Simulation summary

- SrPtAu11 in P-1: r2SCAN+SOC density of states within about 0.4 eV of the Fermi level 0.281 states/eV per atom
- GaSe2TeY4 in #10, neutral Te-site vacancy (V_Te), 32-atom cell: DFT-r2SCAN mean outward shift of the defect site's first shell of neighbours -0.104 Å, largest shift of a host atom 0.110 Å
- Ag4Zn3 in I4/mmm, (100) surface, 4.6 Å film: DFT-PBEsol work function 4.18 eV
- Al3Co2Cu (101) surface in #123, 5.4 Å film: HSE12s (remark: doubtful: it includes the strain energy of another functional's geometry) surface energy 0.91 J/m2